formula, space group, case, functional, remark, binding energy (positive if they attract) (Sr_Hf(+1) + Ti_Hf(0) → Sr_Hf–Ti_Hf(+1)) [eV]
HfO2, Pca21, Sr on Hf's site next to Ti on Hf's site, r2SCAN, the host may rearrange around Sr_Hf–Ti_Hf(+1); the host may rearrange around Sr_Hf(+1), 0.62